Computed values

Co₂NiAl₅ intermetallic (I4mm, no. 107) by vdW-DF3-opt2 -> density of states within about 0.2 eV of the Fermi energy 0.562 states/eV per atom